DFT results

Formula & Case & Method & Remark & Result \\
\hline
aqueous-phase rupture of the Ge–O linkage in Ge(OH)$_3$-OSiH$_3$, a cluster mimicking the oxide on SiGe, by the HF$_2$⁻ anion & 6 additional explicit H₂O, etchant at 1 mol L⁻¹, associative reaction path & ωB97M-V/C-PCM//B3LYP-D4 & this method missed its lab check & Gibbs energy change ΔG for forming the prereaction complex from the separated reactants at 25 °C 14.5 kJ mol⁻¹; Gibbs free energy of the first transition state (Ge-F bond formation) relative to the separated reactants at 25 °C 24.2 kJ mol⁻¹; Gibbs free energy change for forming the intermediate adduct from the separated reactants at 25 °C 12.9 kJ mol⁻¹; G(TS2) − G(separated reactants) for Ge–O bond breaking with H transfer at 25 °C 32.6 kJ mol⁻¹; ΔG$_{PC}$ relative to isolated reactants (T = 25 °C) -4.5 kJ mol⁻¹ \\
the aqueous cleavage of the Ge-O bond of Ge(GeH3)2(OH)-OGeH3 (a cluster model of germanium's native oxide) by HF with H3O⁺ & 3 further explicit waters, etchant at 1 mol/L, its parts already together, direct path with no adduct & PBE0-D3(BJ)/SMD//B3LYP-D4 & this method missed its lab check & Gibbs energy change ΔG for forming the prereaction complex from the separated reactants at 25 °C 2.1 kJ mol⁻¹; free energy of activation for Ge–F bond formation with Ge–O bond cleavage and 3 hydrogen transfers at 25 °C, measured from the isolated reactants 24.2 kJ mol⁻¹; ΔG$_{PC}$ relative to isolated reactants (T = 25 °C) -3.3 kJ mol⁻¹ \\
Si-N cleavage reaction in silicon nitride wet etching by aqueous HF$_2$⁻ (model cluster SiF$_3$-N(SiH$_3$)$_2$) & 1 extra explicit H2O, 1 M etchant, associative mechanism & ωB97M-V/SMD//B3LYP-D4 & this method missed its lab check; with so few waters the separated reactants lie too high, so the etchant seems too reactive & Gibbs energy change ΔG for forming the prereaction complex from the separated reactants at 25 °C 34.4 kJ mol⁻¹; relative Gibbs energy of intermediate 1 (adduct, 25 °C, separated reactants = 0) -26.5 kJ mol⁻¹; relative free energy ΔG of transition state 2 (Si–O bond making accompanied by 2 H transfers) at 25 °C with the separated reactants taken as zero 19.4 kJ mol⁻¹; ΔG of the second intermediate vs. separated reactants (adduct, 25 °C) -33.4 kJ mol⁻¹; free energy at 25 °C of the third activated complex (cleavage of the Si-N bond) with the separated reactants taken as zero -31.4 kJ mol⁻¹; ΔG$_{PC}$ relative to isolated reactants (T = 25 °C) -71.0 kJ mol⁻¹ \\
Si–Ge oxidation by H$_2$O$_2$(aq) in SiGe modeled as the SiH$_2$(GeH$_3$)-GeH$_3$ cluster & 1 M etchant, +6 explicit H2O, multi-step oxidation & ωB97M-V/C-PCM//B3LYP-D4 & this method missed its lab check & Gibbs energy change ΔG for forming the prereaction complex from the separated reactants at 25 °C 37.9 kJ mol⁻¹; Gibbs free energy change for forming the intermediate adduct from the separated reactants at 25 °C 92.5 kJ mol⁻¹; Gibbs free energy of TS2 relative to separated reactants (Ge–O formation, Si–Ge cleavage, O–O cleavage and 3 H transfers, 25 °C) 130.1 kJ mol⁻¹ \\